Calculated properties

We ran r²SCAN+rVV10 on the (111) surface of Li3P (Fm-3m) and found that its ionization potential is 3.05 eV.
We ran r²SCAN+D4 on CuKrI (P4/nmm, tetragonal) and found that its net moment is 0.00 μB per atom.
When Mg3Pt4Zn (P4/mmm, tetragonal) is calculated with DFT-r2SCAN, the energy of formation is -0.84 eV per atom.
We ran r²SCAN+rVV10 on CaCN2 (R-3m, rhombohedral) and found that its net moment is 0.00 μB per atom.
We ran DFT-r2SCAN on NpPo2 (P4/nmm, tetragonal) and found that its volume is 33.7 Å³ per atom.
When BaTaO2N (P4/mmm, tetragonal) is calculated with r²SCAN+rVV10, the net moment is 0.00 μB per atom.
When NaTa(BO3)2 (R-3, rhombohedral) (element: Na) is calculated with DFT-r2SCAN, the binding energy of the loosest Na atom is 5.56 eV, the voltage for the loosest Na atom is 5.56 V, the volume that the loosest Na atom takes up is -15.3 Å³ and the change of the cell's net moment with one Na atom removed is 0.57 μB.
When SrLu2O4 (Pnma, orthorhombic) is calculated with r²SCAN+rVV10, the density is 8.65 g/cm³, the energy above competing phases is -36 meV/atom and the cohesive energy is 6.92 eV/atom.